Simulation summary

According to r2SCAN+rVV10, amorphous HfO2 with 6.7 OH per nm², after adsorbing 3.3 HCl per nm² (1.20 nm² cell) (remark: a rebuilt layer, which a real surface needn't reach; from a provisional projection; one patch of a glass that a learned potential made) has an avg. ICOHP(O–Hf) before modification (intact back bonds, lifted surface O bound to 1 added H) of -4.53 eV and an ICOHP_avg of retained O–Hf back bonds following the modification step (lifted surface O coordinated by 1 introduced H) of -3.25 eV.